First-principles data

- As3 Ga4 Sb1 (space group P$\bar{4}$3m), $\mathrm{As_{Ga}}$ defect: HSE06 (remark: further charges may be stable) trap level E$_t$ − E$_v$ (2+/1+) 0.26 eV, trap depth E$_c$ − E$_t$ (2+/1+) 0.60 eV, trap level E$_t$ − E$_v$ (1+/0) 0.57 eV, trap depth E$_c$ − E$_t$ (1+/0) 0.29 eV
- stannite CZTS, $\mathrm{Sn_{Zn}}$ defect: HSE06 (remark: further charges may be stable) trap level E$_t$ − E$_v$ (2+/1+) 0.49 eV, trap depth E$_c$ − E$_t$ (2+/1+) 0.67 eV, trap level E$_t$ − E$_v$ (1+/0) 0.64 eV, trap depth E$_c$ − E$_t$ (1+/0) 0.51 eV
- Al2 In1 Sb3 (space group Cc), $\mathrm{V_{Sb}}$ defect, site 4a at 0.13 0.09 0.39: DD-RSH-CAM (remark: further charges may be stable) trap level E$_t$ − E$_v$ (1+/1-) 0.52 eV, trap depth E$_c$ − E$_t$ (1+/1-) 1.14 eV, trap level E$_t$ − E$_v$ (1-/3-) 1.29 eV, trap depth E$_c$ − E$_t$ (1-/3-) 0.38 eV
- 2H-tungsten ditelluride, $\mathrm{Te_{W}}$ defect: DD-RSH-CAM trap level E$_t$ − E$_v$ (1+/0) 0.29 eV, trap depth E$_c$ − E$_t$ (1+/0) 0.90 eV, trap level E$_t$ − E$_v$ (0/1-) 0.73 eV, trap depth E$_c$ − E$_t$ (0/1-) 0.47 eV, trap level E$_t$ − E$_v$ (1-/2-) 0.86 eV, trap depth E$_c$ − E$_t$ (1-/2-) 0.33 eV
- wakefieldite (yttrium orthovanadate), $\mathrm{N_{O}}$ defect: r2SCAN with HSE06 band edges (remark: further charges may be stable) trap level E$_t$ − E$_v$ (3+/2+) 0.81 eV
- Cd1 Hg1 O2 (space group C2/m), $\mathrm{Hg_{i}}$ defect: r2SCAN with HSE06 band edges (remark: further charges may be stable; The perfect crystal gains by a distortion that a defect or a carrier set off in another calculation, so it is probably unstable at 0 K, and these numbers are for the undistorted form) trap level E$_t$ − E$_v$ (2+/0) 1.33 eV, trap depth E$_c$ − E$_t$ (2+/0) 0.60 eV
- Ge2 S1 Se1 (space group Pmc2$_1$), $\mathrm{Ga_{Ge}}$ defect, site 2b at 0.5 0.36 0.25: DD-RSH-CAM trap level E$_t$ − E$_v$ (1+/0) 0.49 eV, trap depth E$_c$ − E$_t$ (1+/0) 1.02 eV, trap level E$_t$ − E$_v$ (0/1-) 0.56 eV, trap depth E$_c$ − E$_t$ (0/1-) 0.95 eV
- Zr3N4 (space group Pnma), Nb on Zr's site, site 4c at 0.07 0.25 0.12: r2SCAN with HSE06 band edges (remark: further charges may be stable) trap level E$_t$ − E$_v$ (1+/0) 1.97 eV, trap depth E$_c$ − E$_t$ (1+/0) 0.02 eV
- α-iron tetraphosphide, $\mathrm{Ge_{P}}$ defect, site 4e at 0.07 0.72 0.86: DD-RSH-CAM trap level E$_t$ − E$_v$ (0/1-) 1.10 eV, trap depth E$_c$ − E$_t$ (0/1-) 0.72 eV
- gallium(III) telluride (Ga$_2$Te$_3$) (space group Cc), $\mathrm{Mn_{Ga}}$ defect, site 4a at 0 0.09 0: r2SCAN+rVV10 with HSE06 band edges (remark: further charges may be stable) trap level E$_t$ − E$_v$ (0/1-) 0.00 eV, trap depth E$_c$ − E$_t$ (0/1-) 1.35 eV
- YSbS3 (space group P21/m), interstitial H: HSE06 trap level E$_t$ − E$_v$ (1+/1-) 1.09 eV, trap depth E$_c$ − E$_t$ (1+/1-) 0.29 eV
- WZ indium arsenide, $\mathrm{V_{In}}$ defect: HSE06 trap level E$_t$ − E$_v$ (3+/1+) 0.10 eV, trap depth E$_c$ − E$_t$ (3+/1+) 0.37 eV
- rutile tin dioxide (space group P4$_2$/mnm), $\mathrm{Nb_{Sn}}$ defect: HSE06 (remark: further charges may be stable) trap level E$_t$ − E$_v$ (1+/0) 2.81 eV
- α-magnesium pyrovanadate, $\mathrm{Mg_{V}}$ defect, site 4e at 0.36 0.74 0.03: r2SCAN with HSE06 band edges trap level E$_t$ − E$_v$ (1+/0) 2.81 eV
- O9 Sr4 Ta2 (space group P6$_3$/m), $\mathrm{W_{Ta}}$ defect: r2SCAN with HSE06 band edges trap level E$_t$ − E$_v$ (1+/0) 4.25 eV, trap depth E$_c$ − E$_t$ (1+/0) 1.64 eV, trap level E$_t$ − E$_v$ (0/1-) 4.79 eV, trap depth E$_c$ − E$_t$ (0/1-) 1.10 eV, trap level E$_t$ − E$_v$ (1-/2-) 5.24 eV, trap depth E$_c$ − E$_t$ (1-/2-) 0.65 eV
- B1 Na3 P2 (space group P2$_1$/c), $\mathrm{B_{i}}$ defect: HSE06 (remark: further charges may be stable) trap level E$_t$ − E$_v$ (2-/3-) 2.61 eV, trap depth E$_c$ − E$_t$ (2-/3-) 0.00 eV
- orthorhombic Ca2Si (space group Pnma), interstitial Si: DD-RSH-CAM trap level E$_t$ − E$_v$ (2+/1+) 0.02 eV, trap depth E$_c$ − E$_t$ (2+/1+) 0.65 eV, trap level E$_t$ − E$_v$ (1+/0) 0.36 eV, trap depth E$_c$ − E$_t$ (1+/0) 0.31 eV
- HfO2 (space group Pca21), B on Hf's site: r2SCAN with HSE06 band edges trap level E$_t$ − E$_v$ (1+/0) 1.07 eV, trap depth E$_c$ − E$_t$ (1+/0) 5.01 eV
- Hf3 O8 Si1 (space group I$\bar{4}$2m), $\mathrm{Nb_{Hf}}$ defect, site 4d at 0 0.5 0.25: r2SCAN with HSE06 band edges trap level E$_t$ − E$_v$ (1+/0) 4.05 eV, trap depth E$_c$ − E$_t$ (1+/0) 2.26 eV, trap level E$_t$ − E$_v$ (0/1-) 4.65 eV, trap depth E$_c$ − E$_t$ (0/1-) 1.67 eV, trap level E$_t$ − E$_v$ (1-/3-) 6.00 eV, trap depth E$_c$ − E$_t$ (1-/3-) 0.31 eV
- Cu1 Ga1 Se3 Zn1 (space group Cm), $\mathrm{N_{Se}}$ defect, site 2a at 0.16 0 0.42: DD-RSH-CAM trap level E$_t$ − E$_v$ (0/1-) 0.44 eV, trap depth E$_c$ − E$_t$ (0/1-) 1.28 eV
- Sb2 Se2 Te1 (space group R3m), $\mathrm{F_{Se}}$ defect, site 3a at 0 0 0.83: r2SCAN+rVV10 with HSE06 band edges trap level E$_t$ − E$_v$ (1+/1-) 0.52 eV, trap depth E$_c$ − E$_t$ (1+/1-) 0.12 eV
- As2 Se2 Te1 (space group C2/m), $\mathrm{V_{Se}}$ defect, site 4i at 0.14 0 0.97: r2SCAN+rVV10 with HSE06 band edges (remark: further charges may be stable) trap level E$_t$ − E$_v$ (2+/0) 0.45 eV, trap depth E$_c$ − E$_t$ (2+/0) 0.55 eV
- SrGa2O4 (space group P21/c), interstitial O: r2SCAN with HSE06 band edges (remark: further charges may be stable) trap level E$_t$ − E$_v$ (0/2-) 3.09 eV, trap depth E$_c$ − E$_t$ (0/2-) 1.84 eV
- Al2 As4 Ba2 Ca1 (space group C2/m), $\mathrm{Cr_{Al}}$ defect: HSE06 trap level E$_t$ − E$_v$ (0/1-) 0.31 eV, trap depth E$_c$ − E$_t$ (0/1-) 0.53 eV